Simulation summary

| compound | case | method | remark | ¹⁷O quadrupolar coupling constant C_Q [MHz] | η_Q |
|---|---|---|---|---|---|
| low-density amorphous InGaZnO4 (5.53 g/cm³) | O atom (neighbours Ga at 1.83 Å (which has 4 O), Zn at 2.05 Å (5 O), Zn at 2.20 Å (5 O), In at 2.27 Å (6 O); 3.55 Å from the defect) at an O vacancy (charge +2; the missing O was bonded to 1 In, 2 Ga and 1 Zn; nearest metals In at 2.4 Å, Ga at 2.5 Å, Zn at 2.5 Å, Ga at 2.7 Å and Ga at 3.3 Å) | LAK on r²SCAN geometries | such values missed their lab check; a learned potential made the glass | -3.54 | 0.35 |